Simulation summary

* wurtzite gallium(III) nitride in P6_3mc, Be substituting for Ga adjacent to Si substituting for Ga, charge 0, Cs symmetry, local vibrational mode: the 7th highest of 9, shared by the defect's Si and Be, in a phonon gap: r2SCAN vibration angle of the defect's Si atom with respect to the c-axis 43 degrees